We ran r2SCAN+rVV10 on rescaled PBEsol geometries on the open step (edge ∥ [11-2]) on the (111) surface (Ti termination) of NTi (Fm-3m) (unreconstructed single-layer step, (153) vicinal, 4.5 Å terraces, lowest-energy PBEsol edge termination at midway chemical potentials, least-coordinated atom Ti with 3 neighbours, 1 excess N per period relative to bulk and terraces) (remark: run without spin, though a magnetic state lies lower; such dipoles came out smaller than the few measured ones) and found that its step dipole moment per repeat unit (positive when it reduces the work function) is 1.038 D.
We ran LDA on rescaled PBEsol geometries on the [001]-oriented step edge on the (110) face of Ir (Fm-3m) (non-reconstructed (210) vicinal slab, 1 ML step height, 4.1 Å terrace width) (remark: rough, as it depends on the slab's thickness; such dipoles came out smaller than the few measured ones) and found that its step dipole moment per repeat unit (positive when it reduces the work function) is -0.015 D.